Relaxed structures from a DFT study of the aqueous cleavage of the Ge-Ge bond of GeH(OH)2-GeH3 (a cluster model of germanium) by HF2⁻ with NH4⁺; 3 further explicit waters, its parts already together

They can include metastable forms and fragments. Learned potentials proposed many of the starting structures.

The reactants' complex (2 F, 2 Ge, 17 H, 1 N and 5 O atoms, singlet), relaxed in B3LYP-D4 in a continuum of water:
27
pbc="F F F"
O 0.751 -1.58 -0.761
Ge 0.257 -0.514 -2.156
O 0.047 1.164 -1.48
Ge -1.854 -1.302 -3.089
F -1.096 -1.5 1.221
F 0.249 -0.76 2.926
N 2.443 -0.412 1.137
O -0.279 1.947 2.387
O -1.973 0.899 0.387
O 1.732 2.234 0.448
H 0.023 -1.657 -0.099
H 1.52 -0.426 -3.022
H -0.75 1.182 -0.898
H -2.344 -0.31 -4.159
H -1.65 -2.69 -3.722
H -2.887 -1.396 -1.953
H -0.405 -1.133 2.123
H 2.38 0.609 0.918
H 3.416 -0.707 1.256
H 1.896 -0.594 1.994
H 1.978 -0.93 0.355
H -0.038 1.061 2.726
H -0.982 1.746 1.733
H -2.925 0.945 0.216
H -1.786 -0.031 0.66
H 1.065 2.257 1.173
H 1.211 1.902 -0.322

The products' complex (2 F, 2 Ge, 17 H, 1 N and 5 O atoms, singlet), relaxed in B3LYP-D4 in a continuum of water:
27
pbc="F F F"
O -0.581 2.108 0.135
Ge -1.525 1.226 1.409
O -1.729 -0.557 1.128
Ge -2.29 -0.731 -2.649
F 0.135 0.823 2.249
F -3.131 1.57 0.477
N 0.53 -1.681 -0.123
O 3.672 0.652 0.152
O 1.323 0.719 -1.351
O 2.25 -0.762 2.031
H -1.199 2.463 -0.525
H -2.026 1.911 2.677
H -2.534 -0.708 0.605
H -1.755 0.689 -2.41
H -3.004 -0.79 -4.012
H -1.122 -1.732 -2.646
H 3.253 0.165 0.903
H 1.235 -1.806 0.619
H -0.37 -1.391 0.322
H 0.41 -2.542 -0.663
H 0.844 -0.89 -0.735
H -3.286 -1.103 -1.537
H 3.958 1.497 0.528
H 0.679 1.248 -0.825
H 2.177 0.801 -0.868
H 1.476 -0.176 2.21
H 2.61 -1.001 2.898

An intermediate (2 F, 2 Ge, 17 H, 1 N and 5 O atoms, singlet), relaxed in B3LYP-D4 in a continuum of water:
27
pbc="F F F"
O -1.075 -1.478 2.737
Ge -1.379 -0.435 1.066
O 0.132 0.587 1.39
Ge -1.095 -2.37 -0.383
F 1.008 -2.595 3.002
F -1.574 0.715 -0.552
N 0.424 2.87 -0.182
O 2.304 -0.31 -0.08
O 1.785 1.429 -2.196
O -0.661 0.398 -3.004
H -1.282 -0.969 3.537
H -2.675 0.183 1.613
H 0.418 0.488 2.312
H 0.181 -2.188 -1.225
H -2.3 -2.468 -1.338
H -0.984 -3.672 0.431
H 0.085 -2.089 2.893
H 0.278 2.101 0.514
H -0.486 3.214 -0.502
H 0.951 2.464 -0.994
H 0.955 3.642 0.234
H 2.082 -1.212 -0.357
H 1.531 -0.024 0.463
H 0.972 1.035 -2.593
H 2.063 0.767 -1.52
H -0.62 -0.554 -3.18
H -1.036 0.47 -2.089

An intermediate (2 F, 2 Ge, 17 H, 1 N and 5 O atoms, singlet), relaxed in B3LYP-D4 in a continuum of water:
27
pbc="F F F"
O 0.021 -1.105 -2.268
Ge -1.673 -0.562 -2.277
O -2.055 0.497 -0.901
Ge -1.776 -1.056 2.002
F -2.623 -2.042 -2.01
F 2.695 -0.242 0.24
N 1.15 1.283 1.866
O 0.995 -2.298 -0.11
O -0.072 2.356 -0.512
O 1.734 0.834 -1.658
H 0.297 -1.616 -1.445
H -2.045 0.06 -3.609
H -2.027 0.016 -0.009
H -2.787 -1.678 3.067
H -0.856 -0.338 3.107
H -0.845 -2.365 1.939
H 2.221 0.353 -0.799
H 1.651 1.891 2.522
H 0.658 1.853 1.15
H 0.456 0.716 2.381
H 1.82 0.653 1.365
H 0.35 -2.301 0.624
H 1.652 -1.598 0.124
H -0.294 3.249 -0.818
H -0.874 1.794 -0.666
H 1.1 1.521 -1.272
H 1.125 0.128 -2.033

An intermediate (2 F, 2 Ge, 17 H, 1 N and 5 O atoms, singlet), relaxed in B3LYP-D4 in a continuum of water:
27
pbc="F F F"
O -0.793 -1.236 -1.775
Ge 0.478 -0.206 -2.467
O 0.915 1.134 -1.375
Ge 2.873 -0.386 0.895
F -0.32 0.705 -3.765
F -1.478 -1.513 2.152
N -0.225 1.017 2.053
O -1.252 2.326 -0.237
O -0.112 -2.564 0.483
O -2.85 0.195 -0.852
H -1.586 -0.713 -1.449
H 1.613 -1.035 -3.04
H 1.472 0.805 -0.607
H 2.493 -1.944 0.99
H 4.247 -0.638 0.13
H 3.513 -0.324 2.354
H -0.889 -1.979 1.436
H 0.718 0.769 1.687
H -0.763 0.141 2.191
H -0.698 1.617 1.344
H -0.131 1.518 2.943
H -1.379 3.268 -0.427
H -0.447 2.041 -0.737
H 0.824 -2.327 0.658
H -0.334 -2.121 -0.379
H -2.401 1.053 -0.655
H -3.49 0.396 -1.551
